First-principles data

| compound | space group | functional | compression modulus [GPa] | experimental value |
|---|---|---|---|---|
| NbRhSi | Pnma | r2SCAN | 239 | - |
| Na2HfTe3 | C2/m | r2SCAN+rVV10 | 32 | - |
| Sc3RuBr4 | Pnma | r2SCAN+rVV10 | 23 | - |
| Ce2Y2O7 | Fd-3m | r2SCAN+rVV10 | 172 | - |
| CdI2-type ZrTe2 | - | r2SCAN+rVV10 | 27 | - |
| LiCaAs | P4/nmm | r2SCAN+rVV10 | 49 | - |
| Zn2BeTe3 | Cmc21 | r2SCAN+rVV10 | 55 | - |
| BaTb2O4 | C2/m | r2SCAN | 115 | - |
| Ba3Hf2O7 | I4/mmm | r2SCAN | 135 | - |
| Hf2TaNbC4 | I-4m2 | r2SCAN | 286 | - |
| Ba2CuWO6 | I4/mmm | r2SCAN | 129 | - |
| TiV2Tc2 | I4/mmm | r2SCAN | 230 | - |
| Mg3N2 | R-3 | r2SCAN | 97 | - |
| KLaVO4 | P4/nmm | r2SCAN | 98 | - |
| TlPbCl3 | Pnma | r2SCAN+rVV10 | 21 | - |
| bunsenite (NiO) | - | r2SCAN | 218 | bulk modulus 205 GPa |
| In4SbAsP2 | C2 | r2SCAN+rVV10 | 61 | - |
| BaNb2CO3 | I4/mmm | r2SCAN | 165 | - |
| Ba5Ag6C32 | P2/m | r2SCAN | 91 | - |
| Pr2C24Br5 | C2/m | r2SCAN+rVV10 | 100 | - |
| Li2Co12Ni7 | P-3m1 | r2SCAN | 177 | - |
| TlBa2F7 | R-3 | r2SCAN | 66 | - |
| TiPt5Si | Cm | r2SCAN | 208 | - |
| VMo9As8 | P4/m | PBEsol | 164 | - |
| SrAgAsO4 | Cmcm | r2SCAN | 86 | - |
| CoSbS | Pca21 | r2SCAN+rVV10 | 126 | - |
| CaZn(AsO4)(OH) | P212121 | r2SCAN | 96 | - |
| BiNb5O15 | P-1 | r2SCAN | 176 | - |
| CaCdTeO5 | C2 | r2SCAN | 127 | - |
| BiRh2Te3 | Pc | PBEsol | 111 | - |
| CuBSeS | Pna21 | r2SCAN | 108 | - |
| Li2ScMg15Ge9 | F222 | r2SCAN | 54 | - |